Task: estimate the PBE0-D3(BJ)//ωB97X-D3(BJ) result for the gas-phase dissociative ionization e⁻ + RhCp(CO)(SMe2) → RhCp(CO)⁺ + Me2S + 2 e⁻ (remark: not checked against measurements).
Answer: thermochemical threshold energy at 0 K 8.57 eV